{"compound": "triclinic Zr5Mn7", "space_group": "P-1", "method": "DFT-r2SCAN", "zirconium 4d occupation number per atom": 3.3, "DOS-weighted average of E − E_F over occupied Zr 4d states [eV]": -1.57, "manganese 3d occupation number per atom": 5.6, "DOS-weighted average of E − E_F over occupied Mn 3d states [eV]": -2.86}